DFT results

## arsenic pentasulfide (space group Pccn, #56)
hybrid DFT (HSE06) results
magnetic moment: 0.00 Bohr magnetons per atom

## B$_{4}$CrMg (space group Pbam, #55)
DFT (r2SCAN) results
magnetic moment: 0.00 Bohr magnetons per atom